HSE06 run on Tm2TeS2 (No. 71) (remark: 4f levels left out) finished: calculated least direct gap = 2.82 eV
r2SCAN run on Mn2GeTe4 (No. 62) finished: density = 5.60 g/cm³, energy above competing phases = 33 meV/atom, cohesive energy = 3.11 eV/atom
HSEsol run on MgSr2As2 (No. 36) finished: calculated least direct gap = 1.86 eV, calculated band gap with spin-orbit coupling = 1.71 eV, density = 4.13 g/cm³, energy above competing phases = -28 meV/atom
r2SCAN run on V3Co2PN (Fd-3m) finished: density = 7.12 g/cm³, energy above competing phases = 21 meV/atom, cohesive energy = 5.33 eV/atom, states at Fermi level = 0.33 per eV per atom